DFT results

Task: estimate the harmonic transition-state theory on r²SCAN+rVV10//rev-vdW-DF2 result for the reaction Al(N(CH3)2)2(EtCp)* → Al(N(CH3)2)(EtCp)* + N(CH3)2* on Al/Ni-terminated NiAl(110) (remark: the same calculation in rev-vdW-DF2 missed its lab check on barriers).
Answer: log10(kf/s⁻¹) at 200 °C 6.6, log10(kf/s⁻¹) at 300 °C 7.8, log10(kf/s⁻¹) at 400 °C 8.6, log10(k_rev/s⁻¹) at 300 °C, per site at unit coverages 7.0 and log10 of the probability of reaction per surface impingement from the gas at 300 °C 0.0

Task: estimate the harmonic transition-state theory on r²SCAN+rVV10//rev-vdW-DF2 result for the surface reaction TiCpCl3(ads) + AlH2(ads) → TiCpCl2(ads) + AlH2Cl(ads) on Al-terminated γ-TiAl(110) (remark: the same calculation in rev-vdW-DF2 missed its lab check on barriers; the energy of spin polarization is rev-vdW-DF2's; the slab's lower magnetic state isn't used).
Answer: log10 of the forward reaction rate per site in s⁻¹ at unit coverages and 200 °C 9.6, log10 of the forward reaction rate per site in s⁻¹ at unit coverages and 300 °C 10.1 and log10 of the forward reaction rate per site in s⁻¹ at unit coverages and 400 °C 10.4

Q: What does harmonic transition-state theory on optB88-vdW//rev-vdW-DF2 give for SiFI3(ads) → SiFI2(ads) + I(ads) on Si-terminated Mo3Si(110) (remark: the same calculation in rev-vdW-DF2 missed its lab check on barriers; the barrier may be too low, as DFT didn't follow the whole path)?
A: The log10(kf/s⁻¹) at 200 °C is 11.2, the log10(kf/s⁻¹) at 300 °C is 11.4, the log10(kf/s⁻¹) at 400 °C is 11.6, the log10(k_rev/s⁻¹) at 300 °C, per site at unit coverages is 6.4 and the log10 of the probability of reaction per surface impingement from the gas at 300 °C is 0.0.

Q: What does harmonic transition-state theory on optB88-vdW//rev-vdW-DF2 give for the loss of one O atom from adsorbed N2O to the Ru(0001) surface, leaving N2* and O*, at a CO precoverage of 7.9 per nm² (in-plane cell area 1.02 nm²) (remark: the same calculation in rev-vdW-DF2 missed its lab check on clean surfaces' barriers)?
A: The log10(kf/s⁻¹) at 200 °C is 10.0, the log10(kf/s⁻¹) at 300 °C is 10.6, the log10(kf/s⁻¹) at 400 °C is 11.0, the log10(k_rev/s⁻¹) at 300 °C, per site at unit coverages is -13.1 and the log10(sr) at 300 °C, with sr the reactive sticking coefficient without blocking by the layer is -0.1.

Task: estimate the harmonic transition-state theory on RPBE//rev-vdW-DF2 result for hydrogen transfer from adsorbed HCN to the Si-terminated (10-11) surface of hexagonal MoSi2 to form adsorbed CN (remark: the surface itself rearranges; no saddle, as the path falls straight to the products).
Answer: log10(kf/s⁻¹) at 200 °C 4.7, log10(kf/s⁻¹) at 300 °C 6.5, log10(kf/s⁻¹) at 400 °C 7.8, log10(k_rev/s⁻¹) at 300 °C, per site at unit coverages 6.0 and log10 of the probability of reaction per surface impingement from the gas at 300 °C -1.5

Q: What does harmonic transition-state theory on RPBE//rev-vdW-DF2 give for the reaction cyclo[C(CCH)CHCHCHCH]* → cyclo[C(C)CHCHCHCH]* + CH* on Mo(110)?
A: The log10(kf/s⁻¹) at 200 °C is 1.6, the log10(kf/s⁻¹) at 300 °C is 3.7, the log10(kf/s⁻¹) at 400 °C is 5.2 and the log10(k_rev/s⁻¹) at 300 °C, per site at unit coverages is 2.2.

Task: estimate the harmonic transition-state theory on r²SCAN+rVV10//rev-vdW-DF2 result for the reaction CH3CCHCCH2* → CH2CCHCCH2* + H* on Al-terminated θ-CuAl2(001) (remark: the same calculation in rev-vdW-DF2 missed its lab check on barriers).
Answer: log10(kf/s⁻¹) at 200 °C 2.4, log10(kf/s⁻¹) at 300 °C 4.1, log10(kf/s⁻¹) at 400 °C 5.4 and log10(k_rev/s⁻¹) at 300 °C, per site at unit coverages 9.3

Task: estimate the harmonic transition-state theory on r²SCAN+rVV10//rev-vdW-DF2 result for the reaction Co(tmeda)Cl2* + SiI3* → Co(tmeda)Cl* + SiClI3* on Si-terminated CoSi2(111) (tmeda: tetramethylethylenediamine) (remark: the same calculation in rev-vdW-DF2 missed its lab check on barriers; close to its periodic image, so may depend on the cell's size; the path may rise further; the barrier may be far too high, as the path may not begin at the reactant's lowest pose; only an estimate, as no saddle converged).
Answer: log10 of the forward reaction rate per site in s⁻¹ at unit coverages and 200 °C -5.9, log10 of the forward reaction rate per site in s⁻¹ at unit coverages and 300 °C -2.9, log10 of the forward reaction rate per site in s⁻¹ at unit coverages and 400 °C -0.8 and log10(k_rev/s⁻¹) at 300 °C, per site at unit coverages 5.8

Task: estimate the harmonic transition-state theory on r²SCAN+rVV10//rev-vdW-DF2 result for the reaction Ir(CH2CHCHCH2)(Cp)* → Ir(CH2CHCCH2)(Cp)* + H* on Ir(211) (remark: the same calculation in rev-vdW-DF2 missed its lab check on barriers; the barrier may be far too high, as the path may not begin at the reactant's lowest pose).
Answer: log10(kf/s⁻¹) at 200 °C 7.4, log10(kf/s⁻¹) at 300 °C 8.5, log10(kf/s⁻¹) at 400 °C 9.2, log10(k_rev/s⁻¹) at 300 °C, per site at unit coverages -4.3 and log10 of the probability of reaction per surface impingement from the gas at 300 °C 0.0

Q: What does harmonic transition-state theory on r²SCAN+rVV10//rev-vdW-DF2 give for the reaction C2H2* → 2 CH* on W(110) (remark: the same calculation in rev-vdW-DF2 missed its lab check on barriers)?
A: The log10(kf/s⁻¹) at 200 °C is 2.2, the log10(kf/s⁻¹) at 300 °C is 4.2, the log10(kf/s⁻¹) at 400 °C is 5.5, the log10(k_rev/s⁻¹) at 300 °C, per site at unit coverages is 0.0 and the log10 of the probability of reaction per surface impingement from the gas at 300 °C is 0.0.

Q: What does harmonic transition-state theory on r²SCAN+rVV10//rev-vdW-DF2 give for the reaction HCHO* → HCO* + H* on Si-terminated tetragonal WSi2(112) (remark: the same calculation in rev-vdW-DF2 missed its lab check on barriers)?
A: The log10(kf/s⁻¹) at 200 °C is 1.6, the log10(kf/s⁻¹) at 300 °C is 3.6, the log10(kf/s⁻¹) at 400 °C is 5.0, the log10(k_rev/s⁻¹) at 300 °C, per site at unit coverages is 4.3 and the log10 of the probability of reaction per surface impingement from the gas at 300 °C is 0.0.

Task: estimate the harmonic transition-state theory on optB88-vdW//rev-vdW-DF2 result for splitting of surface-bound SiCl2OC(CH3)(CHC(CH3)(O)) into acac* and SiCl2* on the Ni/Si-terminated (111) facet of NiSi (acac: acetylacetonate) (remark: the same calculation in rev-vdW-DF2 missed its lab check on barriers; the surface itself rearranges).
Answer: log10(kf/s⁻¹) at 200 °C 3.0, log10(kf/s⁻¹) at 300 °C 5.0 and log10(kf/s⁻¹) at 400 °C 6.4

Task: estimate the harmonic transition-state theory on RPBE//rev-vdW-DF2 result for the *Si(CH3)(OC(CH3)(CHC(CH3)(O))) → *SiOC(CH3)(CHC(CH3)(O)) + *CH3 step on nickel (111).
Answer: log10(kf/s⁻¹) at 200 °C -2.1, log10(kf/s⁻¹) at 300 °C 0.6, log10(kf/s⁻¹) at 400 °C 2.4 and log10(k_rev/s⁻¹) at 300 °C, per site at unit coverages 7.9

Task: estimate the harmonic transition-state theory on r²SCAN+rVV10//rev-vdW-DF2 result for the reaction MoO(NH)Cl4* → MoO(HCl)NCl3* on Mo/N-terminated β-Mo2N(001) (remark: the same calculation in rev-vdW-DF2 missed its lab check on barriers; the barrier may be too low, as DFT didn't follow the whole path).
Answer: log10(kf/s⁻¹) at 200 °C -1.6, log10(kf/s⁻¹) at 300 °C 1.0, log10(kf/s⁻¹) at 400 °C 2.9 and log10 kb(300 °C) in s⁻¹, backward reaction 2.0

Q: What does harmonic transition-state theory on RPBE//rev-vdW-DF2 give for CH3NCCH2(ads) → CH2CNCH2(ads) + H(ads) on Si-terminated NiSi2(111)?
A: The log10(kf/s⁻¹) at 200 °C is 0.5, the log10(kf/s⁻¹) at 300 °C is 2.6, the log10(kf/s⁻¹) at 400 °C is 4.1, the log10(k_rev/s⁻¹) at 300 °C, per site at unit coverages is 7.7 and the log10 of the probability of reaction per surface impingement from the gas at 300 °C is -7.2.

Task: estimate the harmonic transition-state theory on rev-vdW-DF2 result for SiHCl3(a) → SiCl3(a) + H(a) on the Co(0001) facet (remark: this method missed its lab check on barriers; the path may rise further; it probably has a faster way to split; only an estimate, as no saddle converged; further bonds break past the saddle).
Answer: log10(kf/s⁻¹) at 200 °C 7.7, log10(kf/s⁻¹) at 300 °C 8.4, log10(kf/s⁻¹) at 400 °C 8.9, log10(k_rev/s⁻¹) at 300 °C, per site at unit coverages -5.0 and log10 of the probability of reaction per surface impingement from the gas at 300 °C -4.3